compound  space group  case  theory  remark  ionization potential [eV]
(100)-oriented rock-salt strontium telluride surface  -  -  DFT (r2SCAN)  -  4.72
(0001)-oriented SrTa₂O₃(PO₄)₂ surface  R3̄m  -  DFT (r2SCAN)  -  5.60
(001)-oriented stannite Cu₂ZnSiTe₄ surface  -  -  DFT (r2SCAN)  -  4.66
(0001)-oriented Ca₂Sn₃O₈ surface  R3̄m  -  DFT (r2SCAN)  -  4.37
(131)-oriented YSc₂N₃ surface  C2/m  -  DFT (r2SCAN)  -  3.46
(102)-oriented ordered Hg₀.₂₅Cd₀.₇₅Te surface  I4̄2m  -  DFT (r2SCAN)  -  5.40
(201̄)-oriented Li₂Sn₂Se₃ surface  C2/m  -  r2SCAN+rVV10  -  3.63
(101̄1)-oriented Ba₈La₁₅ScO₃₂ surface  R3̄m  -  DFT (r2SCAN)  -  4.01
(0001)-oriented LiDySe₂ surface  R3̄m  -  r2SCAN+rVV10  4f levels left out  4.66
(001)-oriented Mg₂HgCdS₄ surface  P4̄m2  -  r2SCAN+rVV10  -  6.65
ferric titanate (Fe₂TiO₅)  C2/c  (101̄) slab  DFT (r2SCAN)  -  6.58
(010)-oriented ordered CdSe₀.₂₅S₀.₇₅ surface  Pmn2₁  -  r2SCAN+rVV10  -  6.09
(001)-oriented RbFe₂P₂ surface  I4/mmm  -  DFT (r2SCAN)  -  1.01
(100)-oriented zircon-type praseodymium orthovanadate surface  -  -  DFT (r2SCAN)  4f levels left out  7.34
(110)-oriented Zr₃O₃N₂ surface  Cmcm  -  DFT (r2SCAN)  -  5.55
MgZn2S3  Cmc21  (100) surface  DFT (r2SCAN)  -  6.76
(100)-oriented defect chalcopyrite CdAl₂Te₄ surface  -  -  DFT (r2SCAN)  -  5.59
(0001)-oriented GaSiSe surface  R3̄m  -  r2SCAN+rVV10  -  5.73
HgNO3  P21  (10-3) surface  DFT (r2SCAN)  -  7.23
BaCa2O3  P-3m1  (10-12) surface  DFT (r2SCAN)  -  3.72
La2S3  Pnma  (100) surface  r2SCAN+rVV10  -  6.14
(010)-oriented Ba₃In₂(AsO₄)₄ surface  P2₁/c  -  DFT (r2SCAN)  -  6.59
Sr2BeP2  Cmc21  (130) surface  DFT (r2SCAN)  -  3.31
(010)-oriented NaGe₃P₃ surface  Pmc2₁  -  DFT (r2SCAN)  -  4.76
(101)-oriented CuCd₂AlS₄ surface  I4̄2m  -  DFT (r2SCAN)  -  5.56
(010)-oriented Sillén X1 phase BaBiO₂Br surface  -  -  DFT (r2SCAN)  -  6.34
(101̄)-oriented LiBaBS₃ surface  P2₁/c  -  DFT (r2SCAN)  -  4.86
(110)-oriented Ge₂SiO₆ surface  Ibam  -  DFT (r2SCAN)  -  8.25
(100)-oriented Hg₂Cd₂ZnTe₅ surface  C2  -  DFT (r2SCAN)  -  5.16
CdSiP2  I-42d  (110) surface  DFT (r2SCAN)  -  5.73
TiV2O4  Fd-3m  (310) surface  r2SCAN+U  -  3.73
(010)-oriented SrCaMgWO₆ surface  Pc  -  DFT (r2SCAN)  -  6.47